We ran PBEsol on CuCrSnSe4 (Imma) and found that its net moment is 0.42 μB/atom.
We ran MACE-MPA-0 (machine-learned potential) on YTiZr6 (P-6m2) and found that its energy of formation is 0.08 eV/atom.
When Cs2Te3 (Cmc2_1) (-1% axial strain in the [100] direction) is calculated with SCAN, the hole mass (harmonic mean over directions) is 1.203 m_e.
We ran PET-MAD-S 1.6 (machine-learned potential) on LiAgScAlSe4 (Ama2) and found that its volume is 25.6 Å³/atom.
We ran r2SCAN on Li10SiP2S12 (P4_2mc) and found that its hole mass (harmonic mean over directions) is 2.702 m_e.
When CaAu4Bi2 (R-3m) is calculated with PBEsol, the energy of formation is -0.19 eV/atom.
When IrAgCu2Co4 (P3m1) is calculated with PBEsol, the net moment is 0.97 μB/atom.
We ran LDA on ordered Sc0.125Al0.75Ga0.125N (P3m1) (+3.6% axial strain in the [0001] direction) and found that its calculated smallest direct gap is 2.812 eV.
When BeHg4Se3S2 (Imm2) (at 1 GPa) is calculated with r2SCAN, the calculated band gap is 0.00 eV.
When Sr2RhCoSi2 (P-4m2) is calculated with PBEsol, the energy of formation is -0.64 eV/atom.
We ran MACE-MPA-0 (machine-learned potential) on LiSiNO (Pmmn) and found that its lowest optical phonon at the zone centre (negative if imaginary) is 217.1 cm⁻¹.
We ran PBEsol on Pb6Cd4Se4TeS5 (Pm) (-4.5% uniaxial strain along [100], other dimensions held) (remark: doubtful: the gap is so narrow that the bands may be crossed or inverted) and found that its calculated band gap is 0.06 eV.
When Ca2PdAu3In2 (P3m1) is calculated with rMGGAC (remark: doubtful: the run may have ended in a false, metastable or unconverged electronic or spin state), the density of states within about 0.2 eV of the Fermi level is 0.457 states/eV per atom.
We ran SOGGA on Zr4Ti4ZnAg3 (I4mm) and found that its density of states within about 0.4 eV of the Fermi level is 0.915 states/eV per atom.
We ran SevenNet-l3i5 (machine-learned potential) on CaPd6Bi (Cmmm) (Cmmm ordering) and found that its shear modulus (Hill average) is 37.58 GPa, its Young's modulus (Hill average) is 101.7 GPa, its highest zone-centre vibration of the computed cell is 202.8 cm⁻¹, its energy relative to the P4/mmm order is 9.972 meV/atom, its Poisson's ratio (Hill average) is 0.353 and its longitudinal speed of sound in a polycrystal is 3.983 km/s.
We ran HSE06 on NaLuTe2 (R-3m) and found that its mean electron mass is 0.42 m_e.
When sphalerite-type CdSe (under biaxial strain of +1.6% in the (110) plane) is calculated with AM05, the hole mass (harmonic mean over directions) is 0.145 m_e, the energy relative to the unstrained cell is 3.464 meV/atom and the mean in-plane stress, positive in tension is 1.246 GPa. Measurements on unstrained CdSe (P63mc) find a hole mass of 0.6 m_e.
When AuAlGeSe4 (I-4) is calculated with r2SCAN, the shear modulus (Hill average) is 20.59 GPa, the Young's modulus (Hill average) is 52.86 GPa, the elastic constant C11 is 57.86 GPa, the elastic constant C12 is 27.90 GPa and the elastic constant C13 is 33.59 GPa.
We ran r2SCAN on Ni2CuSn4 (R-3m) and found that its volume is 18.7 Å³/atom.
When CrCo5 (Cmmm) is calculated with r2SCAN, the net moment is 1.46 μB/atom.
When Zr4Pt7Ge6 (Im-3m) (at 2.5 GPa) is calculated with optB88-vdW, the density of states within about 0.4 eV of the Fermi level is 0.723 states/eV per atom.
We ran rMS-RPBEl on CI2OS (P21/c) and found that its hole mass (harmonic mean over directions) is 1.470 m_e.
When Co2AlGa2 (P-3m1) is calculated with LDA, the volume is 12.9 Å³/atom.
We ran PET-OMAD-S (machine-learned potential) on ordered TiIn0.5Ga0.5 (P4/mmm) and found that its bulk modulus is 109 GPa.
When UAl3 (Pm-3m) (+0.75% uniaxial strain along [001]) is calculated with LDA (remark: not the ground state; doubtful), the mean Fermi velocity is 1.924 10⁵ m/s.
When Ta2HfS2Se4 (P3m1) (at 2 GPa) is calculated with rev-vdW-DF2, the density of states within about 0.2 eV of the Fermi level is 0.611 states/eV per atom.
We ran SevenNet-0 (machine-learned potential) on Zn2CdSnO4 (Imm2) and found that its lowest optical phonon at the zone centre (negative if imaginary) is -90.12 cm⁻¹.
When CsSr2BiO5 (Immm) (with the lattice vectors of RbSr2BiO5) is calculated with LAK, the mean electron mass is 0.57 m_e.
When ordered PbS0.4Se0.2Te0.4 (I4mm) (at 2 GPa) is calculated with r2SCAN, the hole mass (harmonic mean over directions) is 0.175 m_e.
We ran r2SCAN+D3(BJ) on Sb3Ga3N5As (P3m1) (under biaxial strain of +1% in the (0001) plane) and found that its calculated band gap is 0.00 eV.
When PuSb (P63/mmc) is calculated with PBEsol, the lowest optical phonon at the zone centre (negative if imaginary) is 70.18 cm⁻¹.
When SmLuSi (I4/mmm) is calculated with r2SCAN, the net moment is 2.03 μB/atom.